DFT results

An In atom (in ClIn; bonded to Cl, and to 3 Rh of the surface) of reacted InCl3 (split into ClIn (on Rh) and 2 × Cl (on Rh)) on bare Rh(111) (coverage 1.01 per nm²) was studied in PBEsol ΔSCF on r2SCAN+rVV10 geometries (remark: its lab check passed, but had no case like this; its calibration, in a metal, may not carry over; other products may be lower), where its In 3d5/2 binding energy (referenced to the Fermi level, calibrated to one measured line) equals 443.88 eV.

Within HSE06 ΔSCF on r2SCAN+rVV10 geometries, a surface In atom (bonded to 4 O, and to Cl of the adsorbate; 1.4 Å below the adsorbate-free surface's top heavy atom) beside intact adsorbed InCl3 on a-InGaZnO4 (6.9 OH/nm²) (coverage 0.86 per nm²) (remark: its lab check passed, but had no case like this; one small patch, and a learned potential made the glass; the surface is metastable, as it has a lower form; partly dissociated, with a bond stretched by over 18%; its calibration, in a metal, may not carry over; a bond of the surface opens) is found to have an In 3d5/2 core-level binding energy (CLBE, from the surface's pre-adsorption vacuum level, aligned to one measured peak) of 449.86 eV.

Within r2SCAN ΔSCF on r2SCAN+rVV10 geometries, an In atom (bonded to 3 C, and to O of the surface) of intact adsorbed InMe3 on a-SiO2 (4.1 OH/nm²) (coverage 0.69 per nm²) (remark: its lab check passed, but had no case like this; one small patch, and a learned potential made the glass; the surface is metastable, as it has a lower form; its calibration, in a metal, may not carry over) is found to have an In 3d5/2 core-level binding energy (CLBE, from the surface's pre-adsorption vacuum level, aligned to one measured peak) of 449.68 eV.

Within HSE06 ΔSCF on r2SCAN+rVV10 geometries, a surface In atom (bonded to 5 O, and to Cl of the adsorbate; 0.9 Å below the adsorbate-free surface's top heavy atom; one of 2 alike) beside reacted MoO2Cl2 (split into ClMoO2 (on In and O) and Cl (on In)) on uncovered (111) face of In2O3 in its bixbyite form (coverage 0.56 per nm²) (remark: its lab check passed, but had no case like this; its calibration, in a metal, may not carry over; other products may be lower) is found to have an In 3d5/2 core-level binding energy (CLBE, from the surface's pre-adsorption vacuum level, aligned to one measured peak) of 449.39 eV.

Within r2SCAN ΔSCF on r2SCAN+rVV10 geometries, a surface In atom (bonded to 3 P, and to Br of the adsorbate; 0.2 Å below the adsorbate-free surface's top heavy atom) beside reacted HBr (split into Br (on In) and H (on P)) on clean InP(110) slab (coverage 0.68 per nm²) (remark: its lab check passed, but had no case like this; its calibration, in a metal, may not carry over; other products may be lower) is found to have an In 3d5/2 core-level binding energy (CLBE, from the surface's pre-adsorption vacuum level, aligned to one measured peak) of 448.90 eV.